DFT results

compound & symmetry & system & theory & remark & result \\
\hline
NiPdCoFe$_3$ & Amm2 & (0 1 0) surface plane, film thickness 3.6 Å & GGA-PBEsol & - & work function Φ 4.7 eV \\
Si$_2$SnC & P31m & - & GGA-PBEsol & - & stiffness matrix element C44 58.33 GPa; frequency of the highest optical mode at Γ in the computed cell 833.6 cm-1; Poisson's ratio from the Hill-averaged bulk and shear moduli 0.241; polycrystalline longitudinal elastic wave velocity v$_l$ 6.707 km s⁻¹; polycrystalline shear wave velocity 3.917 km s⁻¹; Debye temperature derived from elastic moduli 501.1 K \\
Ti$_2$SiGe & Cmmm & - & GGA-PBEsol & - & electronic density of states near the Fermi level (within about 0.2 eV) 0.589 states/eV per atom \\
YLa$_3$O$_6$ & Pm & $\mathrm{F_{O}}$ (site 6 of 6), with 16.7% fluorine & DFT-LDA & - & theoretical width of the largest electronic gap close to E$_F$ 2.959 eV; theoretical gap between the highest occupied and lowest unoccupied levels 0.000 eV \\
SnSi2N4 & Pm & - & PET-MAD-S 1.6 (machine-learned potential) & - & G$_{VRH}$ 79.93 GPa; Young's modulus (Voigt–Reuss–Hill average) 204.5 GPa; frequency of the highest optical mode at Γ in the computed cell 1015 cm-1; Poisson's ratio from the Hill-averaged bulk and shear moduli 0.279; empirically estimated Vickers hardness 12.07 GPa; polycrystalline longitudinal elastic wave velocity v$_l$ 7.584 km s⁻¹ \\
AlGaO$_3$ & R3c & (11$\bar{2}$0) surface plane, film thickness 9.8 Å & MACE-MPA-0 (machine-learned potential) & - & surface energy σ 1.6 J m-2 \\
Ni$_3$Pd$_2$ & - & slab model of the (100) surface, thickness ≈ 7 Å, indexed as {211} in the underlying cubic cell & GGA-PBE & - & theoretical band gap E$_g$ 0.0 eV \\
ZnMgTe$_2$ & P3m1 & (11$\bar{2}$0) surface plane, film thickness 8.8 Å & HSE06@PBE & - & CBM depth below vacuum 3.0 eV \\
ilmenite-type ZnGeO3 & R-3 & (11-20) surface, 5.0 Å film & HSE06@PBE & - & CBM depth below vacuum 4.7 eV \\
rocksalt NaF & - & (0 0 1) surface plane, film thickness 6.8 Å & PET-MAD-S 1.6 (machine-learned potential) & - & surface energy σ 0.4 J m-2 \\
WSnHfGeO$_8$ & Imm2 & - & GGA-PBEsol & - & mean interatomic distance between tungsten and its 6 nearest neighbouring atoms 1.973 Å \\
Mg$_2$HgSeTe$_2$ & Imm2 & (1 0 0) surface plane, film thickness 4.5 Å & GGA-PBEsol & - & VBM depth below vacuum 5.6 eV \\
AlGa$_5$As$_6$ & P3m1 & neutral $\mathrm{Ga_{As}}$ (site 2 of 6), 36 atoms per supercell & GGA-PBE & doubtful: the moment doesn't fit the electron count, so bands are partly filled on this k-mesh & net μ$_{spin}$ per cell 0.875 Bohr magnetons; largest on-site spin moment 0.090 Bohr magnetons \\
ordered BiSbSe₀.₅S₀.₅Te₂ & Cm & isolated sheet, 1 layer & MACE-MPA-0+D3(BJ) (machine-learned potential) & - & formation enthalpy -0.2 eV atom⁻¹ \\
ZrPI & P3m1 & - & r²SCAN+rVV10 & - & G$_{VRH}$ 20.52 GPa; Young's modulus (Voigt–Reuss–Hill average) 50.22 GPa; stiffness matrix element C11 96.14 GPa; stiffness matrix element C12 23.45 GPa; stiffness matrix element C13 7.31 GPa \\
SnSi$_2$O$_6$ & C2 & $\mathrm{In_{Sn}}$, 1 out of 4 & DFT-LDA & - & net μ$_{spin}$ per cell 1 Bohr magnetons; largest on-site spin moment 0.165 Bohr magnetons \\